Simulation summary

With r2SCAN, we obtain for rhombohedral scandium indium gallium oxide (Sc₂InGaO₆) (R3) (remark: doubtful: it includes the strain energy of another functional's geometry) a ΔH_mix relative to ScInO₃ (R32) and ScGaO₃ (R32) of -1.834 meV atom⁻¹.